formula, space group, method, remark, result
MnTe2S6, C2/m, rVV10, -, G_VRH 12.92 GPa; VRH-averaged elastic modulus E 34.27 GPa; largest single-site spin moment (m_max) 2.754 μ_B; Poisson's ratio (Hill) 0.326
SnInAlMgO6, R3, MACE-MPA-0 (machine-learned potential), -, G_VRH 81.35 GPa; VRH-averaged elastic modulus E 210.2 GPa; single-crystal elastic constant C11 309.3 GPa; single-crystal elastic constant C12 132.3 GPa; single-crystal elastic constant C13 96.88 GPa; single-crystal elastic constant C33 259.0 GPa
Cd4Al2Fe, C2/m, MACE-MPA-0 (machine-learned potential), -, G_VRH 22.11 GPa; VRH-averaged elastic modulus E 58.92 GPa; ω_max(Γ) of the simulation cell 291.9 1/cm; enthalpy of mixing ΔH_mix from the Cmcm end members FeAl6 and FeCd6 98.79 meV per atom; Poisson's ratio (Hill) 0.332; longitudinal acoustic velocity (polycrystalline average) 3.560 km/s
Ga5InNP4As, R3, PET-OMAD-S (machine-learned potential), -, G_VRH 44.40 GPa; VRH-averaged elastic modulus E 112.8 GPa; single-crystal elastic constant C11 143.7 GPa; single-crystal elastic constant C12 56.86 GPa; single-crystal elastic constant C13 40.61 GPa; single-crystal elastic constant C33 173.6 GPa
Be3HgTe4, P-43m, MACE-MPA-0 (machine-learned potential), -, G_VRH 31.80 GPa; VRH-averaged elastic modulus E 81.40 GPa; single-crystal elastic constant C11 90.92 GPa; single-crystal elastic constant C12 46.93 GPa; single-crystal elastic constant C44 40.72 GPa; Poisson's ratio (Hill) 0.280
Sn2Pb3MgSe6, P3m1, GGA-PBEsol, -, G_VRH 29.73 GPa; VRH-averaged elastic modulus E 75.81 GPa; single-crystal elastic constant C11 91.11 GPa; single-crystal elastic constant C12 33.29 GPa; single-crystal elastic constant C13 43.43 GPa
Hg2Fr8As3P, Pm, PET-MAD-S 1.6 (machine-learned potential), -, G_VRH 6.43 GPa; VRH-averaged elastic modulus E 16.90 GPa; ω_max(Γ) of the simulation cell 336.3 1/cm; enthalpy of mixing ΔH_mix from the R-3m end members Fr4HgP2 and Fr4HgAs2 -1.344 meV per atom; Poisson's ratio (Hill) 0.315; longitudinal acoustic velocity (polycrystalline average) 1.973 km/s
Cs4BeP2, R-3m, PET-MAD-S 1.6 (machine-learned potential), -, G_VRH 4.20 GPa; VRH-averaged elastic modulus E 11.55 GPa; single-crystal elastic constant C11 20.86 GPa; single-crystal elastic constant C12 14.44 GPa; single-crystal elastic constant C13 9.62 GPa; single-crystal elastic constant C33 28.83 GPa
Ca2TiSiSe2O12, C2, MACE-MPA-0 (machine-learned potential), -, G_VRH 55.88 GPa; VRH-averaged elastic modulus E 144.2 GPa; ω_max(Γ) of the simulation cell 704.2 1/cm; enthalpy of mixing ΔH_mix from the P312 end members CaTiSeO6 and CaSiSeO6 2.725 meV per atom; Poisson's ratio (Hill) 0.290; longitudinal acoustic velocity (polycrystalline average) 6.960 km/s
Al6Ti4WMo, Cm, PET-MAD-S 1.6 (machine-learned potential), doubtful: it relaxed to a cell whose proportions differ from the given one's by over 8%, G_VRH 62.50 GPa; VRH-averaged elastic modulus E 160.9 GPa; ω_max(Γ) of the simulation cell 372.9 1/cm; enthalpy of mixing ΔH_mix from the Amm2 end members WTi2Al3 and MoTi2Al3 -0.520 meV per atom; Poisson's ratio (Hill) 0.287; longitudinal acoustic velocity (polycrystalline average) 6.131 km/s
FeCaC, P4/nmm, MACE-MPA-0 (machine-learned potential), -, G_VRH 34.97 GPa; VRH-averaged elastic modulus E 88.01 GPa; single-crystal elastic constant C11 179.9 GPa; single-crystal elastic constant C12 29.56 GPa; single-crystal elastic constant C13 24.56 GPa; single-crystal elastic constant C33 75.11 GPa
BaSr4SnS6, C2/m, PET-MAD-S 1.6 (machine-learned potential), -, G_VRH 32.31 GPa; VRH-averaged elastic modulus E 80.08 GPa; ω_max(Γ) of the simulation cell 249.6 1/cm; enthalpy of mixing ΔH_mix from the C2/m end members Ba5SnS6 and Sr5SnS6 7.993 meV per atom; Poisson's ratio (Hill) 0.239; longitudinal acoustic velocity (polycrystalline average) 4.891 km/s
Mg4Ca3, P63/m, PET-OMat-S (machine-learned potential), -, G_VRH 6.72 GPa; VRH-averaged elastic modulus E 18.43 GPa; single-crystal elastic constant C11 29.06 GPa; single-crystal elastic constant C12 22.43 GPa; single-crystal elastic constant C13 16.27 GPa; single-crystal elastic constant C33 46.43 GPa
Si5Ge4Sn, C2, GGA-PBEsol, -, G_VRH 51.59 GPa; VRH-averaged elastic modulus E 126.4 GPa; Poisson's ratio (Hill) 0.225; calculated Vickers hardness (empirical relation) 7.790 GPa
Ga2V8C3N3, P-3m1, PET-MAD-S 1.6 (machine-learned potential), -, G_VRH 127.5 GPa; VRH-averaged elastic modulus E 314.1 GPa; single-crystal elastic constant C11 344.3 GPa; single-crystal elastic constant C12 107.7 GPa; single-crystal elastic constant C13 123.2 GPa; single-crystal elastic constant C33 362.4 GPa
Au3AgPd4Pt, Imm2, EAM (force field), -, G_VRH 40.06 GPa; VRH-averaged elastic modulus E 111.5 GPa; ω_max(Γ) of the simulation cell 168.7 1/cm; enthalpy of mixing ΔH_mix from the I4/mmm end members PtPd4Ag4 and PtPd4Au4 -5.313 meV per atom; Poisson's ratio (Hill) 0.391; longitudinal acoustic velocity (polycrystalline average) 3.794 km/s
TaMoN2, P-3m1, MACE-MPA-0 (machine-learned potential), -, G_VRH 160.9 GPa; VRH-averaged elastic modulus E 422.6 GPa; single-crystal elastic constant C11 587.2 GPa; single-crystal elastic constant C12 272.1 GPa; single-crystal elastic constant C13 244.7 GPa; single-crystal elastic constant C33 710.9 GPa
V2AlTiC4, C2/m, MACE-MPA-0 (machine-learned potential), -, G_VRH 122.3 GPa; VRH-averaged elastic modulus E 317.9 GPa; Poisson's ratio (Hill) 0.299; longitudinal acoustic velocity (polycrystalline average) 9.276 km/s; transverse wave speed cT in a polycrystalline solid 4.965 km/s; Debye characteristic temperature from elastic data 782.2 K
Ga4AlNP4, P1, GFN1-xTB (tight binding), -, G_VRH 40.31 GPa; VRH-averaged elastic modulus E 101.8 GPa; ω_max(Γ) of the simulation cell 434.3 1/cm; enthalpy of mixing ΔH_mix from the I-4 end members Al5NP4 and Ga5NP4 -36.55 meV per atom; Poisson's ratio (Hill) 0.263; calculated Vickers hardness (empirical relation) 6.086 GPa
V4MnMo3, Im-3m, PET-OMat-S (machine-learned potential), -, G_VRH 66.04 GPa; VRH-averaged elastic modulus E 179.9 GPa; ω_max(Γ) of the simulation cell 303.5 1/cm; enthalpy of mixing ΔH_mix from the Pm-3m end members VMo and VMn 39.56 meV per atom; Poisson's ratio (Hill) 0.362; longitudinal acoustic velocity (polycrystalline average) 6.113 km/s
GaAuMg2Sr, I4mm, PET-OMAD-S (machine-learned potential), -, G_VRH 16.03 GPa; VRH-averaged elastic modulus E 43.09 GPa; single-crystal elastic constant C11 54.71 GPa; single-crystal elastic constant C12 38.13 GPa; single-crystal elastic constant C13 41.61 GPa; single-crystal elastic constant C33 65.83 GPa
HgPb5Te6, C2/m, PET-MAD-S 1.6 (machine-learned potential), -, G_VRH 15.66 GPa; VRH-averaged elastic modulus E 41.36 GPa; Poisson's ratio (Hill) 0.320; longitudinal acoustic velocity (polycrystalline average) 2.699 km/s; transverse wave speed cT in a polycrystalline solid 1.388 km/s; Debye characteristic temperature from elastic data 142.7 K
In2AlGaSSe3, Pm, PET-MAD-S 1.6+D3(BJ) (machine-learned potential), -, G_VRH 16.64 GPa; VRH-averaged elastic modulus E 41.98 GPa; ω_max(Γ) of the simulation cell 379.5 1/cm; enthalpy of mixing ΔH_mix from the Pm end members In2Ga2SSe3 and In2Al2SSe3 -7.207 meV per atom; Poisson's ratio (Hill) 0.261
Pd2Cs4TeSe3, Pm, MACE-MPA-0 (machine-learned potential), -, G_VRH 10.43 GPa; VRH-averaged elastic modulus E 27.38 GPa; ω_max(Γ) of the simulation cell 196.1 1/cm; Poisson's ratio (Hill) 0.313; longitudinal acoustic velocity (polycrystalline average) 2.709 km/s; transverse wave speed cT in a polycrystalline solid 1.414 km/s